Computed values

At the DFT (r2SCAN) level, Lu2AgTl (Fm-3m) (remark: doubtful: the pseudopotential, basis or grid may have caused an error) shows a lowest zone-centre optic mode frequency (negative when imaginary) of 66.72 cm^-1.

At the PET-MAD-S 1.6+D3(BJ) (machine-learned potential) level, Ga$_{4}$Te$_{2}$SeS (P3m1) (+2.4% biaxial strain in the (0001) plane, other dimensions held) shows a lowest zone-centre optic mode frequency (negative when imaginary) of 19.11 cm^-1.

According to DFT-PBEsol, hcp cobalt (P6$_{3}$/mmc) has a lowest zone-centre optic mode frequency (negative when imaginary) of 161.9 cm^-1.

At the DFT (LDA) level, the Sc-Ni-Bi compound ScNiBi (F$\bar{4}$3m) (on the lattice of ScNiSb) shows a lowest zone-centre optic mode frequency (negative when imaginary) of 215.6 cm^-1.

At the DFT (r2SCAN) level, the Ac-Zn-Sn compound Ac$_{2}$ZnSn (Fm$\bar{3}$m) (-1% biaxial strain in the (001) plane) shows a lowest zone-centre optic mode frequency (negative when imaginary) of 81.52 cm^-1.

According to rigid-ion Morse (force field), Li$_{2}$NiZrO$_{4}$ (lithium nickel zirconium oxide) (C2/m) has a lowest zone-centre optic mode frequency (negative when imaginary) of 111.1 cm^-1.

According to MACE-MPA-0 (machine-learned potential), Al$_{2}$NP (P$\bar{4}$m2) has a lowest zone-centre optic mode frequency (negative when imaginary) of 204.1 cm^-1.

According to DFT-PBEsol, MoOS (F$\bar{4}$3m) (+5.4% shear strain between [001] and [110]) has a lowest zone-centre optic mode frequency (negative when imaginary) of -145.6 cm^-1.

According to MACE-MPA-0 (machine-learned potential), Hf$_{3}$W$_{2}$Si$_{3}$ (hafnium tungsten silicide) (P6$_{3}$/mcm) has a lowest zone-centre optic mode frequency (negative when imaginary) of 53.15 cm^-1.

According to SevenNet-l3i5 (machine-learned potential), NbSi$_{7}$C$_{8}$ (R3m) has a lowest zone-centre optic mode frequency (negative when imaginary) of 64.69 cm^-1.

According to DFT (LDA), xenotime yttrium phosphate (I4$_{1}$/amd) (+6.75% shear strain between [100] and [001]) has a lowest zone-centre optic mode frequency (negative when imaginary) of 78.15 cm^-1.

According to PET-OMAD-S+D3(BJ) (machine-learned potential), TeSe$_{5}$ (C2) (at 4.5 GPa) has a lowest zone-centre optic mode frequency (negative when imaginary) of 49.69 cm^-1.

According to PET-OMat-S (machine-learned potential), the Mn-Co-Ni compound Mn$_{3}$CoNi$_{8}$ (Pmmm) has a lowest zone-centre optic mode frequency (negative when imaginary) of 113.2 cm^-1.

According to MACE-MPA-0 (machine-learned potential), Mg$_{2}$In$_{2}$O$_{5}$ (magnesium indium oxide) (P6$_{3}$/mmc) has a lowest zone-centre optic mode frequency (negative when imaginary) of 39.94 cm^-1.

At the GFN1-xTB (tight binding) level, copper(I) bromide-V (at 6 GPa) shows a lowest zone-centre optic mode frequency (negative when imaginary) of 44.74 cm^-1.

At the DFT-PBE level, PbHgTe$_{2}$ (lead mercury telluride) (R$\bar{3}$m) shows a lowest zone-centre optic mode frequency (negative when imaginary) of 34.97 cm^-1.